Compound, System, Method, Remark, Reacting N–H bond distance at the saddle point [Å], Reacting O–H bond distance at the saddle point [Å]
a-HfO2 slab with 6.7 surface OH per nm², "reaction Hf(NMe2)4 → HfC8H24N4(H)* (in which the surface's O-H bond parts, with what it took from the surface in brackets; Hf(NMe2)4 = tetrakis(dimethylamido)hafnium) at a full inhibitor layer of hexanethiol (bound by HexSH + OH* → C6H13S* + H2O; 4.2 per nm²), simulation cell cross-section 1.19 nm²", r²SCAN+rVV10, one patch of a glass that a learned potential made, 1.61, 1.11